a Ga dangling bond (backed by three N) with added F near the interface of SiO2 on the polar faces of Al0.25Ga0.75N, 0.6 Å into the Al0.25Ga0.75N from interface 1, the metal face, (0001), of Al0.25Ga0.75N against SiO2
functional: HSE06
remark: one site in one model; shallow levels aren't counted; a lower structure may be missing; the passivant also bonds to other atoms
stable charge across the gap of Al0.25Ga0.75N: 0.00 e

boron- and gadolinium-codoped wurtzite AlN, with 4.17% and 4.17% of cation sites occupied, respectively, stress-free, one quasi-random Al44B2Gd2N48 cell, single domain
functional: r²SCAN
remark: not checked against measurements
elastic constant C11: 379 GPa
elastic constant C12: 137 GPa
elastic constant C13: 112 GPa
elastic constant C33: 367 GPa
elastic constant C44: 113 GPa